DFT results

Formula & Functional & Remark & E_step − E_terrace (adatom at the lower step edge) [eV] \\
\hline
a single Mo adatom at a close-packed step, with Ag in every second site of its edge, of Mo(110) & RPBE & the adatom is metastable, as it's lower once it enters or rearranges the surface; the added element's arrangement is assumed & -0.527 \\
a single Ir adatom at a B step (with a triangular microfacet), with Cu in every second site of its edge, of Ir(111) & DFT-PBEsol & the adatom is metastable, as it's lower once it enters or rearranges the surface; the added element's arrangement is assumed & -1.023 \\
a single Cu adatom at a close-packed step of Al(100) & DFT-PBEsol & - & -0.172 \\
Rh/Rh(111), single adatom at a B-type step with alternating Rh and Ge edge atoms & DFT-PBEsol & the adatom is metastable, as it's lower once it enters or rearranges the surface; the added element's arrangement is assumed & -0.986 \\
a single Rh adatom at a close-packed step of W(110) & RPBE & - & -0.02 \\
single Ru adatom at an A-type step on Ru(0001) & RPBE & - & -0.955 \\
single Cu adatom at an A-type step on Cu(111) with Ni in every other edge site & RPBE & the added element's arrangement is assumed & -0.585 \\
single Cu adatom at a close-packed step of fcc Co(100) & RPBE & - & -0.359 \\
a single Au adatom at a B step (with a triangular microfacet) of Au(111) & RPBE & - & -0.406 \\
a single Cu adatom at an A step (with a square microfacet) of Ni(111) & RPBE & - & -0.617 \\
single tungsten adatom at an A-type step, with its square microfacet, on Pt(111) & r2SCAN+rVV10 & the adatom is metastable, as it's lower once it enters or rearranges the surface; the slab's magnetism may be an artefact & -1.626 \\
Cu adatom at a close-packed Ag(100) step & DFT-PBEsol & - & -0.306 \\